Simulation summary

## tetragonal NaBeP (space group P4/nmm, no. 129)
r2SCAN+D4 results
formation enthalpy: -0.6 eV per atom